MgInSbTe in Pca21 was studied in r2SCAN+rVV10, where its bulk elastic modulus equals 40 GPa. Within r2SCAN+rVV10, IrN$_{6}$F in No. 62 is found to have a calculated energy gap of 1.03 eV. ordered ScAs$_{0.5}$P$_{0.5}$ in No. 129 was studied in DFT (r2SCAN), where its shear modulus equals 65 GPa and its E-modulus equals 159 GPa. The (10-14) surface plane of Ta$_{6}$WFe$_{6}$ in No. 166 was studied in DFT (r2SCAN), where its E$_{vac}$ − E$_{F}$ equals 4.01 eV. Within r2SCAN+rVV10, Cs$_{3}$Sc$_{8}$S$_{12}$ in No. 10 is found to have a bulk elastic modulus of 52 GPa. The (0001) surface plane of Li$_{6}$Zn$_{2}$P in No. 164 was studied in RPBE, where its RPBE E$_{ads}$(N$_{2}$, molecular) equals -0.32 eV. HfRu$_{3}$Al$_{2}$ in No. 164 was studied in DFT (r2SCAN) (remark: the magnetic order is undecided), where its maximum local magnetic moment equals 0.25 Bohr magnetons, its net magnetization equals 0.00 T, its absolute spin polarisation at the Fermi level equals 0.00 % and its magnetic energy difference ΔE = E$_{other}$ − E$_{FM}$ (lowest-energy other order) equals -1 meV per magnetic atom. Within RPA, on RPBE's structures, the (001) surface plane of Ho$_{2}$Ni$_{2}$Cu in No. 71 is found to have an adsorption energy of CO in the random phase approximation of -1.59 eV. HgMnTe$_{3}$O$_{12}$ in No. 3 was studied in DFT (r2SCAN), where its maximum local magnetic moment equals 2.44 Bohr magnetons, its net magnetization equals 0.00 T and its magnetic energy difference ΔE = E$_{other}$ − E$_{FM}$ (lowest-energy other order) equals -1 meV per magnetic atom. Within DFT (r2SCAN), Mn$_{5}$FeCr$_{6}$N$_{12}$ in No. 8 is found to have a formation energy from the elements of -0.62 eV/atom. Within RPBE, the (01-12) surface of Ti2WC3 in P-3m1 is found to have a DFT (RPBE) adsorption energy for N* of 0.23 eV. ThCoGe in No. 194 was studied in DFT (r2SCAN), where its maximum local magnetic moment equals 1.00 Bohr magnetons, its net magnetization equals 0.16 T, its absolute spin polarisation at the Fermi level equals 51 % and its magnetic energy difference ΔE = E$_{other}$ − E$_{FM}$ (lowest-energy other order) equals 20 meV per magnetic atom. The (0001) surface plane of Y$_{7}$Ga$_{16}$Bi in No. 191 was studied in DFT (r2SCAN), where its surface formation energy equals 1.25 J/m2. The (110) surface plane of ordered SnSe$_{0.5}$S$_{0.5}$ in No. 26 was studied in r2SCAN+rVV10, where its surface formation energy equals 0.38 J/m2. Within r2SCAN+rVV10, the (010) surface plane of Li$_{2}$H$_{4}$TeO$_{6}$ in No. 12 is found to have an E$_{vac}$ − E$_{VBM}$ of 7.44 eV. Within hybrid DFT (HSE06), ScIn(BO$_{3}$)$_{2}$ in No. 148 is found to have a calculated energy gap of 5.98 eV. Within DFT (r2SCAN), RhTaO$_{4}$ in No. 109 is found to have a crystal density of 8.58 g/cm³, an energy above the convex hull of competing phases of 12 meV/atom and an atomisation energy per atom of 6.31 eV/atom. Within DFT (r2SCAN), the (10-13) surface plane of TiOs$_{3}$Si$_{2}$ in No. 164 is found to have a surface formation energy of 2.48 J/m2. Within r2SCAN+rVV10, GaAl$_{2}$As$_{3}$ in No. 156 is found to have a crystal density of 4.26 g/cm³, an energy above the convex hull of competing phases of 2 meV/atom and an atomisation energy per atom of 3.83 eV/atom. Within DFT (r2SCAN), Sc$_{2}$Sn$_{3}$Br$_{12}$ in No. 11 is found to have a mean atomic volume of 34.7 Å³ per atom. SnCl$_{4}$ in No. 14 was studied in r2SCAN+rVV10, where its mean atomic volume equals 29.8 Å³ per atom. Within hybrid DFT (HSE06), ScGaO3 in Pnma is found to have a calculated energy gap of 6.22 eV. Within DFT (r2SCAN), CaNi$_{35}$Zn$_{44}$ in No. 2 is found to have a net magnetic moment μ of 0.00 Bohr magnetons per atom. Within DFT (r2SCAN), the (110) surface plane of MgNiTe in No. 216 (remark: on (110), next to Mg and Ni) is found to have a DFT-r2SCAN energy of side-by-side H$_{2}$ dissociation products of -0.73 eV. Within DFT (r2SCAN), Ti$_{6}$InGa$_{2}$ in No. 12 is found to have a crystal density of 5.87 g/cm³, an energy above the convex hull of competing phases of 22 meV/atom, an atomisation energy per atom of 4.38 eV/atom and a Fermi-level density of states of 0.62 per eV per atom. Within DFT (r2SCAN), the (311) surface plane of spinel CdAl$_{2}$O$_{4}$ is found to have a surface formation energy of 1.37 J/m2. BaSi$_{2}$ in No. 191 was studied in DFT (r2SCAN), where its net magnetic moment μ equals 0.00 Bohr magnetons per atom. ordered WTe$_{1.5}$Se$_{0.5}$ in No. 194 was studied in r2SCAN+rVV10, where its mean atomic volume equals 24.6 Å³ per atom. Bi$_{4}$Ru$_{3}$O$_{12}$ in No. 220 was studied in hybrid DFT (HSE06), where its calculated energy gap equals 1.67 eV. MgTi$_{2}$ON$_{2}$ in No. 139 was studied in DFT (r2SCAN), where its net magnetic moment μ equals 0.00 Bohr magnetons per atom. Within hybrid DFT (HSE06), Lu3BiS6 in Ia-3 is found to have a calculated E$_{g}$^dir of 2.64 eV and a calculated electronic band gap E$_{g}$ with SOC included of 1.82 eV. The (1-11) surface plane of Se$_{5}$S in No. 1 was studied in r2SCAN+rVV10, where its surface formation energy equals 0.21 J/m2.